DFT results

| Compound | Symmetry | experiment | Method | Result |
|---|---|---|---|---|
| Zn2CuHf | F-43m, No. 216 | - | PET-OMat-S (machine-learned potential) | volume per atom 15.4 A^3/atom |
| AgGaSiSe4 | I-4 | AgGaSiSe4 (orthorhombic): density = 5.003 g/cm³ (180 K, calculated from X-ray cell) | r2SCAN | calculated density 4.846 g/cm3; avg. NN distance rNN 2.360 Å; lattice parameter along the a axis 5.975 Å; c lattice constant 10.01 Å; mean distance between the silver site and the 4 closest atoms 2.651 Å |